LaRhPF(100) surface (space group P4/nmm), 9.7 Å film | GGA-PBEsol | electronic DOS in a window of about ±0.2 eV centered on the Fermi energy 0.315 states/eV per atom
CsMg$_{4}$As$_{3}$ (space group P4/mmm) | r²SCAN | length of lattice vector a 4.470 Å | c 10.82 Å
Zn$_{3}$V$_{2}$O$_{8}$ (space group Cmce), Re-for-vanadium substitution ($\mathrm{Re_{V}}$), 1 in 4 | r²SCAN (remark: doubtful) | largest single-site spin moment (m$_{max}$) 0.874 μ_B
ScZrP$_{2}$(110) surface (space group P4/mmm), 5.2 Å film | GGA-PBEsol | electronic DOS in a window of about ±0.2 eV centered on the Fermi energy 0.364 states/eV per atom